Computed values

a parallel bilayer of MgCl2 on HfS2 in AbC BcA stacking, sites lettered from the bottom, anions in capitals, strained to a common lattice by r2SCAN+rVV10 (remark: not checked against measurements) → theoretical band-gap energy 1.59 eV